First-principles data

Ir_3/Si(100)-p(2×2), clean, asymmetric dimers, lowest form found, including any reaction with the surface | r²SCAN+rVV10 (remark: an atom lies within the surface; the lowest form lies wholly beneath the top layer; it reacts with the surface, and a lower structure may well be missing) | cluster net spin magnetic moment from Hirshfeld analysis: 0.3 Bohr magnetons